{"formula": "hydroxylated α-cristobalite SiO2(101) (single silanols, 4.9 OH/nm²)", "case": "band of the Si-O stretch of O bonded to Ru and Si (mixed with the Si-O stretch of OH bonded to Si; one mode per cell) at the reacting site after the step O-Ru(C5H5)* + HCOOH → O-Ru(O2CH)* + CpH (earlier: RuCp2 binds at O-H and loses Cp as CpH), 1.6 nm² cell", "xc": "rev-vdW-DF2", "remark": "such values missed their lab check in r2SCAN+rVV10; the product may have lower forms", "harmonic vibrational frequency [1/cm]": 915}
{"formula": "clean Rh(111) surface", "case": "band of the O-C stretch of CH3 bonded to O (one mode per cell) at the reacting site before the step OMe* → O* + CH3* (earlier: OMe is adsorbed alone), 1.0 nm² cell", "xc": "GGA-PBEsol", "remark": "such values missed their lab check in r2SCAN+rVV10", "harmonic vibrational frequency [1/cm]": 1010}
{"formula": "zinc-blende SiGe", "sg": "F-43m", "case": "P_Ge-O_i pair, an ordered alloy, charge +1, Cs symmetry, local vibrational mode: the 2nd highest of 7", "xc": "RPBE at r2SCAN's lattice", "harmonic mode frequency ω (64-site supercell, Brillouin zone sampled at one point) [1/cm]": 488}
{"formula": "clean Ir(111) surface", "case": "band of the C-H stretch of CH3 bonded to N (the highest in wavenumber of 3 such; 2 modes per cell) at the reacting site before the step NMe2* + H* → HNMe2 (earlier: HNMe2 dissociates at a bond to H), 1.0 nm² cell", "xc": "r2SCAN+rVV10", "remark": "such values missed their lab check in r2SCAN+rVV10", "intensity-weighted harmonic frequency ΣI_iω_i/ΣI_i [1/cm]": 3011, "Morse estimate of the anharmonic vibrational wave number [1/cm]": 2863, "harmonic frequency with H replaced by D [1/cm]": 2205}
{"formula": "HfO2", "sg": "Pca21", "case": "C on O's site next to Si on Hf's site, charge +4, at a 4-fold site of O, C1 symmetry, local vibrational mode: the 2nd highest of 5, mainly a stretch of O-C", "xc": "RPBE at r2SCAN's lattice", "remark": "its lab check passed, but had no case like this", "harmonic frequency [1/cm]": 1394}
{"formula": "β-Si3N4(0001) with surface densities of 6.0 nm⁻² for NH2 and 6.0 nm⁻² for NH", "case": "band of the N-H stretch of hydrogen-bonded NH2 bonded to Si (the higher in wavenumber of 2 such; one mode per cell) at the reacting site before the step N-H* + N-Hf(NH2)3* → (N)2Hf(NH2)2* + NH3 (earlier: HfCl4 binds at N-H and loses Cl as HCl, then NH3 replaces the grafted group's Cl with NH2, releasing HCl (three times)), 1.5 nm² cell", "xc": "GGA-PBEsol", "remark": "such values missed their lab check in r2SCAN+rVV10", "harmonic vibrational frequency [1/cm]": 3151}
{"formula": "Ge(111), with one H on each top Ge atom", "case": "band of the bend of GeH bonded to three Ge (10 modes per cell) at the reacting site before the step Ge-H* + Hf(NMe2)4 → Ge-Hf(NMe2)3* + HNMe2, 1.2 nm² cell", "xc": "r2SCAN+rVV10", "intensity-weighted harmonic frequency ΣI_iω_i/ΣI_i [1/cm]": 568, "harmonic frequency with H replaced by D [1/cm]": 406}
{"formula": "clean Mo(110) surface", "case": "band of the bend of CH bonded to two C and two Mo (mixed with the bend of CH bonded to two C and Mo; the 4th highest in wavenumber of 5 such; 2 modes per cell) at the reacting site after the step C5H5* → C5H4* + H* (earlier: Cp is adsorbed alone), 1.1 nm² cell", "xc": "r2SCAN+rVV10", "remark": "such values missed their lab check in r2SCAN+rVV10; the product may have lower forms", "intensity-weighted harmonic frequency ΣI_iω_i/ΣI_i [1/cm]": 901}
{"formula": "C-type Sc2O3", "case": "N_O, charge +2, C1 symmetry, local vibrational mode: the only one, mainly a stretch of O-N", "xc": "RPBE at r2SCAN's lattice", "remark": "its lab check passed, but had no case like this", "harmonic frequency [1/cm]": 1027}
{"formula": "pristine InAs(110)", "case": "band of the rock of CH3 bonded to Si (the highest in wavenumber of 3 such; 3 modes per cell) at the reacting site after the step SiMe3(NMe2) → SiMe3* + NMe2*, 1.6 nm² cell", "xc": "r2SCAN+rVV10", "remark": "the product may have lower forms", "intensity-weighted harmonic frequency ΣI_iω_i/ΣI_i [1/cm]": 848, "harmonic frequency with H replaced by D [1/cm]": 702}
{"formula": "β-Ga2O3", "sg": "C2/m", "case": "C_O-Si_Ga pair, charge 0, at a 3-fold site of O and a 4-fold site of Ga, C1 symmetry, local vibrational mode: the 3rd highest of 4", "xc": "r²SCAN", "remark": "its lab check passed, but had no case like this; may lie within the host's longitudinal optical band", "harmonic frequency [1/cm]": 839}
{"formula": "wurtzite BeO", "case": "B_Be-F_O pair, charge -2, C1 symmetry, local vibrational mode: the only one, mainly a stretch of O-B", "xc": "RPBE at r2SCAN's lattice", "remark": "its lab check passed, but had no case like this; may lie within the host's longitudinal optical band", "harmonic mode frequency ω (104-site supercell, Brillouin zone sampled at one point) [1/cm]": 1095}